Na2ReP2 (space group Ibam)
functional: r2SCAN+rVV10, from the optical spectrum
plasma frequency of the conduction electrons: 2.36 eV

HfTaB4 (space group P6/mmm)
functional: r2SCAN, from the optical spectrum
plasma frequency of the conduction electrons: 7.43 eV

KLi4Sb4 (space group Immm), wavelength: 633, thickness: 10
functional: PBEsol, from the optical spectrum
plasma frequency of the conduction electrons: 5.66 eV

BaGe2F (space group P4/nmm)
functional: r2SCAN+rVV10, from the optical spectrum
plasma frequency of the conduction electrons: 4.96 eV

SrSn4As5 (space group R-3m)
functional: r2SCAN, from the optical spectrum
plasma frequency of the conduction electrons: 3.77 eV

RbHg2 (space group Imma)
functional: r2SCAN, from the optical spectrum
plasma frequency of the conduction electrons: 3.66 eV

NiAs-type PtSb
functional: r2SCAN, from the optical spectrum
plasma frequency of the conduction electrons: 6.52 eV

RaBaCu4As4 (space group Cmmm)
functional: r2SCAN, from the optical spectrum
plasma frequency of the conduction electrons: 4.28 eV

Sc2B (space group R-3m), wavelength: 633, thickness: 10
functional: PBEsol, from the optical spectrum
plasma frequency of the conduction electrons: 3.36 eV

Sc2RuOs (space group Fm-3m)
functional: r2SCAN, from the optical spectrum
plasma frequency of the conduction electrons: 7.58 eV

Ti2B3 (space group Cmcm), wavelength: 450, thickness: 10
functional: PBEsol, from the optical spectrum
plasma frequency of the conduction electrons: 3.85 eV

GaThN (space group Cmcm), wavelength: 1064, thickness: 10
functional: r2SCAN, from the optical spectrum
plasma frequency of the conduction electrons: 3.97 eV

ThGeTe (space group I4/mmm)
functional: r2SCAN+D4, from the optical spectrum
plasma frequency of the conduction electrons: 3.35 eV

Y3SnC (space group Pm-3m)
functional: r2SCAN, from the optical spectrum
plasma frequency of the conduction electrons: 3.14 eV

PtZnGe (space group F-43m)
functional: r2SCAN, from the optical spectrum
plasma frequency of the conduction electrons: 7.91 eV

Y2Pt2In (space group P4/mbm)
functional: r2SCAN, from the optical spectrum
plasma frequency of the conduction electrons: 4.38 eV